According to r²SCAN+rVV10, HfCs₂O₃ (Cmcm) has a lowest zone-centre optical mode frequency of 28 1/cm and a highest Γ-point phonon frequency including LO–TO splitting of 868 1/cm.
According to DFT-r2SCAN, TcMg₂LiN₄ (Cmc2₁) has a heat of formation of -0.69 eV/atom.
According to r²SCAN+rVV10, InLiSiO₄ (Pnma) has a calculated E_gap of 4.02 eV.
According to DFT-r2SCAN, Cu₄RbS₃ (P4/mmm) has a heat of formation of -0.52 eV/atom.